PBEsol gives Sn_Bi in a sheet of Bi₂Sb₂S₃Te₃ (1 of 4 replaced) (remark: doubtful: the moment doesn't fit the electron count, so bands are partly filled on this k-mesh) a total magnetic moment per cell of 0.551 μ_B and a largest local spin magnetic moment μ_spin of 0.089 μ_B.

revTPSS predicts that F_O (site 3 of 5) in monoclinic TiO₂ (titanium(IV) oxide) (space group C2, no. 5) (1 of 16 replaced) has a total magnetic moment per cell of 1 μ_B and a largest local spin magnetic moment μ_spin of 0.325 μ_B.

revPBE+D3(BJ) predicts that Bi_Ge (site 3 of 3) in monoclinic ordered Ge₁.₅Si₁.₅N₄ (space group Pm, no. 6) (1 of 6 replaced) has a total magnetic moment per cell of 0.999 μ_B and a largest local spin magnetic moment μ_spin of 0.194 μ_B.

PBE+U predicts that Va_O[0] (site 2 of 2) in orthorhombic Li₂MnSiO₄ (dilithium manganese silicate) (space group Fmm2, no. 42) (supercell of 32 atoms) has a total magnetic moment per cell of 0.000 μ_B and a largest local spin magnetic moment μ_spin of 4.720 μ_B.

r2SCAN+D3(BJ) predicts that I_Se (site 1 of 2) in trigonal HfSeS (space group P-3m1, no. 164) (1 of 16 replaced) (remark: doubtful) has a total magnetic moment per cell of 0.307 μ_B and a largest local spin magnetic moment μ_spin of 0.032 μ_B.

PBEsol gives P_Al[0] (4-fold site) in rhombohedral Al₂NP (space group R3m, no. 160) (supercell of 28 atoms) a total magnetic moment per cell of 0.062 μ_B and a largest local spin magnetic moment μ_spin of 0.001 μ_B.

PBE predicts that Cd_Tl in trigonal Pt₂TlS₃ (space group P-3m1, no. 164) (1 of 6 replaced) (remark: doubtful) has a total magnetic moment per cell of 0.494 μ_B and a largest local spin magnetic moment μ_spin of 0.050 μ_B.

PBE predicts that Br_Se (site 1 of 3) in rhombohedral ordered MgTe₀.₂₅Se₀.₇₅ (space group R3m, no. 160) (at a (0001) biaxial strain of -3% (ordered structure's axes), site fraction 1/12) (remark: doubtful) has a total magnetic moment per cell of 0.478 μ_B and a largest local spin magnetic moment μ_spin of 0.010 μ_B.

PBEsol gives Cd_Li in tetragonal KLiSe (space group P4/nmm, no. 129) (1 of 16 replaced) (remark: doubtful: the moment doesn't fit the electron count, so bands are partly filled on this k-mesh) a total magnetic moment per cell of 0.750 μ_B and a largest local spin magnetic moment μ_spin of 0.123 μ_B.

LDA predicts that Te substituting for I in β-AgI (space group P63mc) (1 in 18) (remark: doubtful) has a total magnetic moment per cell of 0.000 μ_B and a largest local spin magnetic moment μ_spin of 0.000 μ_B.

PBEsol gives Va_P[0] (site 5 of 5) in monoclinic In₂Ga₂AlP₅ (space group Cm, no. 8) (supercell of 30 atoms) (remark: doubtful) a total magnetic moment per cell of 0.375 μ_B and a largest local spin magnetic moment μ_spin of 0.037 μ_B.

r²SCAN gives Si_P (next to 4 Ga) in tetragonal ordered Ga₀.₇₅Al₀.₂₅P (space group P-4m2, no. 115) (1 of 16 replaced) (remark: doubtful) a total magnetic moment per cell of 0.265 μ_B and a largest local spin magnetic moment μ_spin of 0.048 μ_B.